amorphous HfO2 with 6.7 OH per nm², reaction O-[C3H9Si]* + LaCp3 → O-La(C5H5)2* + [C3H9Si]C5H5 (LaCp3 = tris(cyclopentadienyl)lanthanum) at a full inhibitor layer of (dimethylamino)trimethylsilane (bound by SiMe3(NMe2) + H* → SiC3H9* + C2H7N; 2.5 per nm²), 1.19 nm² cell by r2SCAN+rVV10 (remark: one patch of a glass that a learned potential made) → TS bond length of the reacting Si–C pair 2.12 Å, TS bond length of the reacting La–O pair 2.56 Å, TS bond length of the reacting Si–O pair 2.18 Å, smallest of 5 reacting La–C interatomic distances at the saddle point 2.89 Å, reacting lanthanum–carbon distance at the transition state, longest of 5 3.07 Å
TiN(100) (clean surface), tricarbonyl(trimethylenemethane)ruthenium adsorbed on a full inhibitor layer of phenol (bound by phenol → C6H5O* + ½ H2; 5.6 per nm²), supercell area of 1.78 nm² by transition-state theory on optB88-vdW//r2SCAN+rVV10 (remark: not checked against measurements; with estimated vibrations) → log10(k_des/s⁻¹) for molecular desorption at 150 °C 12.6
α-cristobalite SiO2(101) with 4.9 Cl per nm², MoOCl4 adsorbed, 1.63 nm² cell by r2SCAN+rVV10 (remark: not checked against measurements) → molecular adsorption energy (negative if bound) -0.49 eV
clean W(110), (cyclopentadienyl)tris(dimethylamido)zirconium adsorbed on a full inhibitor layer of butanethiol (bound by BuSH → C4H9S* + ½ H2; 6.1 per nm²), supercell area 1.48 nm², p_gas = 10 Pa by transition-state theory on rev-vdW-DF2//r2SCAN+rVV10 (remark: not checked against measurements; with estimated vibrations) → base-10 logarithm of the equilibrium fractional coverage of the intact adsorbate at 250 °C, without reactions -11.7